r²SCAN run on BaPt4Ga4 (P42/nmc) finished: L* (CIELAB colour) = 83, CIELAB a* (+ red, − green) = -2, colour coordinate b* = 9, C*ab = 9
r²SCAN run on Zn11AlSn (C2/m) finished: L* (CIELAB colour) = 95, CIELAB a* (+ red, − green) = 0.00, colour coordinate b* = 0.00, C*ab = 0.00